Nb4CP3 [P3m1], S substituting for P (site 3 of 6), 16.7% S
functional: PBE
DOS near EF (about ±0.4 eV): 0.505 states/eV per atom